DFT results

HSE06 run on zircon-type ZrSiO4, substitutional P impurity at the Si site next to a vacant Si site (remark: the host may rearrange around P_Si–v_Si(+3); P_Si–v_Si(+3) has rearranged away from the named sites; P_Si–v_Si can rearrange into a lower defect; a lower state of P_Si–v_Si(+3) may be missing) finished: magnetic moment (q = +3) = 4 Bohr magnetons
r²SCAN with HSE06 band edges run on Na3SbO3 in I-43m, substitutional C impurity at the O site, under the most favorable growth conditions for the defect finished: energy of defect formation with the Fermi level at the gap centre = 4.32 eV